Ta2P (I4/mcm) by SCAN => density of states within about 0.2 eV of the Fermi energy 0.644 states/eV per atom
TiCo5 (F-43m), +0.75% biaxial strain in the (001) plane by DFT (LDA) => density of states within about 0.2 eV of the Fermi energy 1.387 states/eV per atom, spin polarization near EF -61.22 %, highest spin moment of any atom 1.631 Bohr magnetons, magneto-crystalline anisotropy energy per atom (positive values indicate an easy axis) -0.006 meV atom⁻¹, MAE per unit volume (positive for easy-axis anisotropy) -0.094 MJ/m³, orbital magnetic moment of the most magnetic element 0.061 Bohr magnetons
Mn3Co2 (#15) by BEEF-vdW => density of states within about 0.2 eV of the Fermi energy 1.400 states/eV per atom
hexagonal Cr2N, ε = -2.4% along [0001], all other strain components zero by DFT (LDA) => density of states within about 0.2 eV of the Fermi energy 0.988 states/eV per atom
Mn2Co3PtNi2 (#25) by DFT-r2SCAN => density of states within about 0.2 eV of the Fermi energy 0.577 states/eV per atom, spin polarization near EF -46.12 %, Voigt–Reuss–Hill shear modulus 64.34 GPa, isotropic Young's modulus in the Voigt–Reuss–Hill (VRH) scheme 172.8 GPa, highest spin moment of any atom 3.689 Bohr magnetons, VRH Poisson's ratio 0.343
La3RuGa (#69) by DFT-PBEsol => density of states within about 0.2 eV of the Fermi energy 0.741 states/eV per atom
Zr3W3Ir2 (#25) by r2SCAN+SOC => density of states within about 0.2 eV of the Fermi energy 0.628 states/eV per atom
Pd3Cu2 (#166) by WC => density of states within about 0.2 eV of the Fermi energy 1.023 states/eV per atom